Calculated properties

Within DFT-r2SCAN, NiRhCu2 (space group P4mm) is found to have an average Ni Bader charge of 0.09 e, an average Rh Bader charge of -0.19 e and an average Cu Bader charge of 0.05 e.
Within DFT-r2SCAN, orthorhombic TlPbAs3S6 (space group Fdd2) is found to have an electron occupation of the 4s subshell per arsenic atom of 1.8, a centre of gravity of the occupied As 4s states with respect to the top of the valence band of -10.12 eV, an electron occupation of the 4p subshell per arsenic atom of 2.7, an electron occupation of the 3p subshell per sulfur atom of 4.5 and a centre of gravity of the occupied S 3p states with respect to the top of the valence band of -2.30 eV.
Within DFT-r2SCAN, InAlN2 (space group Pmc21) is found to have an average In Bader charge of 1.54 e, an average Al Bader charge of 2.48 e and an average N Bader charge of -2.01 e.
tetragonal PdAg2Au (space group P4/mmm) was studied in DFT-r2SCAN, where its ρλ figure of merit along the worst transport axis equals 11.8 ×10⁻¹⁶ Ω m².
Within DFT-r2SCAN, tetragonal CrCu3Au12 (space group P4/mmm) is found to have a volume of 16.4 Å^3/atom.
monoclinic BaGeN (space group C2/m) was studied in DFT-r2SCAN, where its mean atoms-in-molecules (AIM) basin volume for Ba equals 26.7 Å³, its mean atoms-in-molecules (AIM) basin volume for Ge equals 28.0 Å³ and its mean atoms-in-molecules (AIM) basin volume for N equals 15.2 Å³.
Within r2SCAN+rVV10 shifted to the HSE06 gap, triclinic C34H20N2O8 (space group P-1) is found to have a calculated energy difference ΔE (absorption onset minus band gap) of 0.06 eV, a direct-transition absorption onset at α = 10 × 10⁴ cm⁻¹ of 2.48 eV, an optical absorption coefficient for vertical transitions at a wavelength of 589 nm of 0.00 per μm and an ideal solar cell efficiency η (thickness L = 0.5 μm, direct absorption) of 15.6 %.
Within DFT-r2SCAN, ZrTa3Ga2 (space group Fmm2) is found to have a density of states at the Fermi energy including spin-orbit interaction of 0.52 per eV per atom.
Within DFT-r2SCAN, orthorhombic ordered TaW2.5Mo0.5 (space group Pbam) is found to have an Im ε_inter at ħω = 0.5 eV of 39, an Im ε_inter at ħω = 0.75 eV of 29, an Im ε_inter at ħω = 1 eV of 30, an Im ε_inter at ħω = 1.25 eV of 32, an Im ε_inter at ħω = 1.5 eV of 31 and an Im ε_inter at ħω = 2 eV of 22.
Within r2SCAN+rVV10, o'-P2O5 (space group Pnma) is found to have a calculated dE_g^dir/d ln V of -2.78 eV and a bulk modulus B of 38.2 GPa. Experimentally, P2O5 (amorphous) has a bulk modulus of 24.8 GPa (293 K).
monoclinic Mn2TiS4 (space group C2/m) was studied in DFT-r2SCAN, where its spacing between the uppermost valence band and the next one of like spin equals 0.10 eV.
Within DFT-r2SCAN, orthorhombic AgBiZrS4 (space group Imma) is found to have a bulk modulus K of 63 GPa.
rhombohedral In3O3N (space group R-3m) was studied in DFT-r2SCAN, where its shear modulus equals 60.1 GPa, its Young's modulus equals 160 GPa, its Poisson's ratio ν equals 0.33, its D_calc equals 7.03 g cm⁻³, its bulk modulus B equals 161 GPa and its universal anisotropy index (5G_V/G_R + K_V/K_R − 6) equals 0.59.
Within DFT-r2SCAN, o-ScRuSi is found to have a volume of 15.9 Å^3/atom.
monoclinic ferrous orthotitanate (space group P21) was studied in r2SCAN+U, where its electron density-of-states effective mass equals 14 mₑ, its effective density of states in the conduction band at room temperature equals 1.4e+21 per cm³, its separation between the lowest conduction band and the next one of the same spin equals 0.00 eV, its hole DOS effective mass equals 29 mₑ, its effective valence band density of states (300 K) equals 4e+21 per cm³ and its spacing between the uppermost valence band and the next one of like spin equals 0.00 eV.
tetragonal Fr2CdBr2Cl2 (space group I4/mmm) was studied in r2SCAN+rVV10, where its electron density-of-states effective mass equals 0.45 mₑ, its effective density of states in the conduction band at room temperature equals 7.5e+18 per cm³, its energy separation between the two lowest conduction bands equals 2.07 eV, its effective mass (holes) equals 3.7 mₑ, its hole DOS effective mass equals 5.8 mₑ and its effective valence band density of states (300 K) equals 3.5e+20 per cm³.